Computed values

- gaseous Si(NH2)2, name: diamidosilicon: ωB97X-D3(BJ) Hirshfeld charge on the Si atom 0.18 e, Hirshfeld charge on each amido ligand -0.09 e
- gas-phase dissociative ionization e⁻ + ZnEt(iBu) → ZnEt + iBu⁺ (rearranged) + 2 e⁻: ωB97M-V//ωB97X-D3(BJ) (remark: not checked against measurements) thermochemical threshold energy at 0 K 9.30 eV
- reaction Ir(acac)2* → Ir(acac)* + acac* on Si-terminated IrSi(011) (axes b < a < c), acac: acetylacetonate: harmonic transition-state theory on optB88-vdW//rev-vdW-DF2 (remark: the same calculation in rev-vdW-DF2 missed its lab check on barriers) log10 of the forward rate constant in s⁻¹ (200 °C) 8.1, log10 of the forward rate constant in s⁻¹ (300 °C) 8.9, log10 of the forward rate constant in s⁻¹ (400 °C) 9.5, log10 of the backward rate constant in s⁻¹ (300 °C, per site at unit coverages) 8.6
- the aqueous equilibrium [CrO3(OH)]⁻ + Cl⁻ + H⁺ ⇌ [CrO3Cl]⁻ + H2O: DLPNO-CCSD(T)/CBS//B3LYP-D4 plus ωB97M-V/SMD solvation with no outer waters and a literature proton hydration energy (remark: not checked against measurements, and ωB97M-V/SMD's mean absolute error on binding constants is 8.1 log units; a large T1 diagnostic) log10 of the equilibrium constant at 25 °C 12.3
- added aluminum atom in amorphous SiO2 of low density, averaged over cells with only the lowest-energy site of each counted: r²SCAN (remark: not checked against measurements; the glass is a bond-switching model; charge or spin leaves the guest in some cells) transition level above valence band (+2/+1) 1.40 eV
- decomposition of surface-bound CH3C(O)CHCHCHCH to surface-bound CH3C(O)CHCCHCH and hydrogen adatom on Ir(111): RPBE//rev-vdW-DF2 (remark: not checked against measurements) reaction energy (each species adsorbed separately) -0.28 eV
- otherwise clean germanium (001)-(2×1) surface, reaction Cl* + H* → HCl(g) (recombinative desorption) at the two atoms of one dimer (Ge-Cl and Sn-H), 2.56 nm² slab cell: r2SCAN+rVV10 (remark: not checked against measurements) reaction energy (to the separated products) 1.56 eV, reaction energy (to the adsorbed products, before desorption) 1.26 eV, desorption energy of the gaseous product 0.30 eV
- a shorted capacitor of wurtzite Al0.67Sc0.33N (0001) between Pt(111) electrodes, 8 cation planes thick, ordered alloy with zigzag chains of the rarer cation, fcc Pt strained to fit the film, abrupt single-domain model, with Si in place of all the outermost cations at its top interface, polarized away from the top interface: PBEsol on r2SCAN+rVV10 geometries (remark: the same calculation in HSE06 missed its lab check) electron barrier (interface that the polarization points away from) 1.43 eV, electron barrier (interface that the polarization points toward) 1.78 eV, hole barrier (interface that the polarization points away from) 1.27 eV, hole barrier (interface that the polarization points toward) 0.92 eV
- a rearranged form of amorphous Al2O3 with F, after adsorbing 5.4 HF per nm², 1.11 nm² cell: r2SCAN+rVV10 (remark: a rebuilt layer, which a real surface needn't reach; one patch of a glass that a learned potential made) shift of the vacuum level from the unmodified surface (against the potential deep in the slab) -0.83 eV
- alpha-quartz O2Si [P3_221, #154], rhenium on the silicon site (ReSi), net magnetization 4 μB (q = -1), 3 μB (q = -2), metastable geometry for q = -1: r²SCAN (remark: a lower electronic state was found; one vibration describes it poorly; from an extrapolated curve; such barriers missed their lab check, and real ones can be far lower) Marcus capture barrier (electron capture at charge -1) 0.16 eV, Marcus capture barrier (hole capture at charge -2) 0.56 eV
- D019 AlLa3, r2SCAN-optimized geometry: HSE mean Fermi velocity 4.41 ×10⁵ m/s
- decomposition of surface-bound CH2OH to surface-bound HCHO and hydrogen adatom on Mo(111): harmonic transition-state theory on optB88-vdW//rev-vdW-DF2 (remark: the same calculation in rev-vdW-DF2 missed its lab check on barriers) log10 of the forward rate constant in s⁻¹ (200 °C) 9.6, log10 of the forward rate constant in s⁻¹ (300 °C) 10.2, log10 of the forward rate constant in s⁻¹ (400 °C) 10.7, log10 of the backward rate constant in s⁻¹ (300 °C, per site at unit coverages) 0.7